Calculated properties

crystal & space group & case & functional & remark & result \\
\hline
uncovered Al(111) surface & - & reaction AlMe2* → AlMe* + Me* (further dissociation; following AlMe3 → AlMe2* + Me*; the grafted Al is bonded to two Al of the surface), periodic surface cell, 1.10 nm² & rev-vdW-DF2//r2SCAN+rVV10 & not checked against measurements & energy change of the reaction 0.14 eV \\
H_i at the Si3N4/Al0.25Ga0.75N interface for both polarities of Al0.25Ga0.75N & - & interface 2: Si3N4 on N-face Al0.25Ga0.75N(000-1), distance into amorphous Si3N4: 0.1 Å, coordination at charge +1: 1 N, at charge -1: 1 Si & TASK & one site in one model; a metastable level in HSE06; includes a wider rearrangement of the stack; the H stays a proton, with its electrons on the stack's own atoms; its depth differs with its charge; the same calculation in HSE06 missed its lab check & thermodynamic charge transition level ε(0/-1) referenced to the Al0.25Ga0.75N valence band maximum 1.23 eV \\
antiparallel bilayer of H-WTe2 on HfS2 in AbC CbC stacking & - & bottom-up stacking notation, uppercase anions, strained into a commensurate 1×1 cell & DFT (LDA) & not checked against measurements; rough, as the gap is nearly or fully closed & energy relative to AbC AcA stacking 89.55 meV per unit cell; van der Waals gap (distance between facing atomic planes) 3.676 angstrom; potential step (top vacuum minus bottom vacuum) 513.4 mV \\
α-cristobalite SiO2(101) with 4.9 single silanols per nm² & - & reaction O-H* + SiMe(NMe2)3 → O-SiMe(NMe2)2* + HNMe2 (first ligand exchange), 1.63 nm² cell & r2SCAN+rVV10 & - & zero-point energy correction to the activation barrier from the adsorbed state 0.10 eV; zero-point correction to E_TS − E(separated reactants) 0.12 eV; vibrational zero-point contribution to the adsorption energy ΔE_ads in the pre-reaction complex 0.02 eV; zero-point contribution to the reaction energy, with reactants and products each at infinite separation 0.01 eV \\
adsorbate-free (100) surface of Si0.5Ge0.5 with p(2×2)-ordered tilted dimers & - & O atom (in C4H10AlO; bonded to C and Al, and to Si of the surface) of reacted AlMe2(OiPr) (split into C4H10AlO (on Ge and Si) and CH3 (on Si)), adsorbate coverage of 0.82 per nm² & r2SCAN+rVV10 & one random arrangement of the alloy; other products may be lower & internuclear distance of the oxygen-carbon bond 1.48 angstrom; internuclear distance of the oxygen-aluminum bond 1.83 angstrom; d(O–Si_surf) 1.81 angstrom; height relative to the topmost heavy atom of the surface before adsorption 1.0 angstrom \\
CH3OH* → CH2OH* + H* reaction on toluene-precovered (1.1 toluene/nm²) Mo(110) & - & cell cross-section 1.75 nm^2 & rev-vdW-DF2 & this method missed its lab check on clean surfaces' barriers; any barrier to entering the layer is left out & E_TS − E(gas-phase reactant) -0.07 eV \\
wurtzite AlN & P63mc & B on Al's site next to Y on Al's site, charge +1, spin 1/2, about Cs symmetry, nucleus: N with 3 Al at 1.91 to 1.94 Å and 1 Y at 2.96 Å, with the most spin & r2SCAN on HSE06 geometries & in a test radical the isotropic part was over 25% off the all-electron value & ¹⁴N isotropic hyperfine coupling constant 47.6 MHz; dipolar hyperfine coupling T of ¹⁴N (A∥ = A_iso + 2T) 36.0 MHz \\
amorphous In-Ga oxide (In:Ga = 1:2) & - & Ga atom (bonded to 4 O; 3.59 Å from the defect) at an O vacancy holding two H (charge +2; as one H on metal and a hydroxyl; the missing O was bonded to 1 In and 2 Ga; nearest metals Ga at 1.9 Å, In at 2.2 Å, Ga at 2.5 Å, Ga at 2.8 Å and Ga at 3.6 Å) & HSE06 on r2SCAN geometries & such values missed their lab check; a learned potential made the glass; the sign means little, as η is near 1 & ⁷¹Ga NMR quadrupolar coupling parameter C_Q -16.3 MHz \\
diamond cubic Si & Fd-3m, No. 227 & Sb-N pair (Sb_{Si}–N_{i}), lowest-energy configuration for each charge state & DD-r2SCAN & - & transition level ε(+2/+1) measured from the VBM 0.08 eV; pressure coefficient of the (+2/+1) charge transition level with respect to the valence band edge -9 meV/GPa; pressure coefficient of E_C − ε(+2/+1) -8 meV/GPa \\
a shorted capacitor of polar (Pca21) Hf0.5Zr0.5O2 (001) between Ti-ended TiN(111) electrodes & - & 8 cation planes thick, ordered alloy, rock-salt TiN strained to fit the film, abrupt single-domain model, polarization counted from cubic fluorite, with 1/2 O removed and 1/2 F added for each outermost cation at its top interface, polarized away from the top interface & TASK on r2SCAN+rVV10 geometries & not checked against measurements; the film became distorted at an interface; the reference film became distorted at an interface & n-type Schottky barrier shift at the top interface with respect to the stoichiometric case -0.01 eV \\
pristine copper (100) substrate & - & Si atom (in H8NSi3; bonded to 2 H and N, and to 4 Cu of the surface) of reacted trisilylamine (split into H8NSi3 (on Cu) and H (on Cu)), adsorbate coverage of 0.99 per nm² & r2SCAN+rVV10 & other products may be lower & d_min(Si–H) 1.49 angstrom; maximum Si–H bond length 1.60 angstrom; internuclear distance of the silicon-nitrogen bond 1.84 angstrom; closest Si–Cu contact distance to the surface 2.41 angstrom; maximum bond length r_max(Si–Cu_surf) 2.55 angstrom; height relative to the topmost heavy atom of the surface before adsorption 1.8 angstrom \\
fluorinated monoclinic HfO2(-111), with 18.3 F per nm² & - & reaction Hf(SCH3)2* + 2 F* → Hf vacancy + HfF2(SCH3)2(g) at a top Hf atom (originally bonded to 6 F; already out on the surface, 6.3 Å from its lattice site), in a rebuilt form of the surface, 1.31 nm² cell & r2SCAN+rVV10 & not checked against measurements; includes a rearrangement of the surface; the surface has many rebuilt forms, and lower ones may exist; the surface is metastable, as it has a lower form & desorption energy of the etching product 3.59 eV \\
SiH4 adsorbed on Si-terminated TaSi2(10-12) precovered with 6.5 I per nm² & - & 1.53 nm² cell & rev-vdW-DF2 & this method missed its lab check on clean surfaces; the surface itself rearranges; an adsorbed state may be short-lived; the search may have missed a lower arrangement of the layer; the clean surface was searched harder than the layer; it binds differently on the clean surface & adsorption energy relative to that on the clean surface (positive = destabilized) 0.60 eV \\
β-Si3N4(0001) covered with NH2 (6.0 nm⁻²) and NH (6.0 nm⁻²) & - & band of the C-C stretch of CH3 bonded to C (mixed with the C-C stretch of C bonded to three C and Ru; the lower in wavenumber of 2 such; one mode per cell) at the reacting site after the step Ru(dmbd)(CO)3 → Ru(dmbd)(CO)2* + CO (dmbd = 2,3-dimethylbutadiene), supercell cross-section 1.5 nm² & DFT-PBEsol & the product may have lower forms & mean bond length ⟨r⟩ of the stretching bonds 1.496 angstrom \\
hydroxylated α-Al2O3 (0001) facet with bridge-bonded OH at a surface concentration of 15.3/nm² & - & surface O atom (bonded to H and 2 Al, and to Mg of the adsorbate; 0.1 Å above the adsorbate-free surface's top heavy atom) beside the adsorbed product of the step O-H* + O-Mg(C5H5)* → (O)2Mg* + CpH (earlier: MgCp2 binds at O-H and loses Cp as CpH), adsorbate coverage of 0.73 per nm² & HSE06 ΔSCF on r2SCAN+rVV10 geometries & its lab check passed, but had no case like this; the product may have lower forms & O 1s BE (vs. E_vac of the adsorbate-free surface, one-point calibration to experiment) 536.63 eV; oxygen 1s core-electron binding energy shift (ΔCEBE) from the same level in the substrate 2.47 eV \\
bare r-SnO2(110) (rutile phase) & - & N atom (in C2H6N; bonded to 2 C, and to Sn of the surface) of reacted HfCp(NMe2)3 (split into C9H17HfN2 (on O) and C2H6N (on Sn)), adsorbate coverage of 0.78 per nm² & r2SCAN ΔSCF on r2SCAN+rVV10 geometries & its lab check passed, but had no case like this; other products may be lower & N 1s BE (vs. E_vac of the adsorbate-free surface, one-point calibration to experiment) 403.60 eV \\
Rh(hfac)(CO)2 adsorbed on Rh(211) precovered with 5.6 O per nm² & - & 1.78 nm² cell, hfac: hexafluoroacetylacetonate & RPBE//rev-vdW-DF2 & the same calculation in rev-vdW-DF2 missed its lab check on clean surfaces; it binds differently on the clean surface & adsorption energy relative to that on the clean surface (positive = destabilized) 1.64 eV \\
Si on Hf's site near the interface of HfO2 on Si(001) & - & 2.9 Å into the amorphous HfO2 from interface 2, the lower (001) face of Si against HfO2, at a site bonded to 6 O & DFT (r2SCAN) & one site in one model; shallow levels aren't counted; includes a wider rearrangement of the stack & most stable charge state over the full Si bandgap 0.00 e \\
Ga2O3 (amorphous) & - & Ga atom (bonded to 4 O; 3.80 Å from the defect) at an O vacancy (charge 0; the missing O was bonded to 2 Ga; nearest metals Ga at 1.4 Å, Ga at 1.6 Å, Ga at 2.7 Å, Ga at 3.6 Å and Ga at 3.6 Å) & DFT (r2SCAN) & not checked against measurements; a learned potential made the glass; with the core hole its sign may differ & initial-state ΔBE(Ga 1s) vs. the Ga mean in the defect-free film -0.05 eV; defect-induced initial-state shift in the Ga 1s binding energy of the same atom -0.03 eV \\
interstitial Co in PSG, P/Si = 0.125 & - & charge state q = -1, lowest-energy site per supercell, averaged over supercells & DFT (r2SCAN) & the glass is a bond-switching model & Co Bader charge 0.76 e; total magnetic moment 2 μ_B \\
BN & F-43m & vanadium (V, which isn't a vacancy) on B's site, net spin 0 μB at charge +2 and 1 μB at charge +1 & HISS & this method missed its lab check & transition level ε(+2/+1) measured from the VBM 0.27 eV; transition level ε(+2/+1) measured down from the CBM 6.38 eV \\
amorphous Nb2O5 & - & reaction Nb-O + HCl → Nb-Cl + H-O of one molecule with one Nb-O bond, at one 1.94 Å bond picked as typical, with the attacked Nb bonded to 7 O, and the leaving O to 2 Nb at an angle of 166° to the bond & rev-vdW-DF2 on r2SCAN+rVV10 geometries & the same calculation in r2SCAN+rVV10 missed its lab check on reaction energies; a learned potential made the glass; other bonds change too; the search is unsure in glasses with a metal; the molecule falls apart with no barrier; the attacked bond doesn't fully break & overall reaction energy from the free gas molecule and guest-free glass to the product (negative if downhill) 0.08 eV \\
polar orthorhombic (Pca21) HfO2 with Ca on 3.12% of the cation sites and Ta on 6.25% of the cation sites & - & stress-free, one quasi-random Hf29Ta2CaO64 cell, single domain, axis 1 the long one and 3 along the polarization as counted from fluorite & r2SCAN+rVV10 & not checked against measurements & C11 399 GPa; C22 409 GPa; C33 396 GPa; C23 132 GPa; C13 117 GPa; C12 154 GPa \\
gas-phase protolysis Sc(Me-amd)Cp2 + HI → Sc(Me-amd)CpI + CpH & - & Me-amd: N,N'-dimethylacetamidinate & transition-state theory with Eckart tunneling on ωB97M-V//ωB97X-D3(BJ) & this method missed its lab check on rates & log₁₀ of the second-order rate constant (cm³ molecule⁻¹ s⁻¹) in the infinite-pressure limit at 100 °C -20.9; log₁₀ of the second-order rate constant (cm³ molecule⁻¹ s⁻¹) in the infinite-pressure limit at 200 °C -19.6; log₁₀ of the second-order rate constant (cm³ molecule⁻¹ s⁻¹) in the infinite-pressure limit at 300 °C -18.7; log₁₀ of the second-order rate constant (cm³ molecule⁻¹ s⁻¹) in the infinite-pressure limit at 400 °C -18.0 \\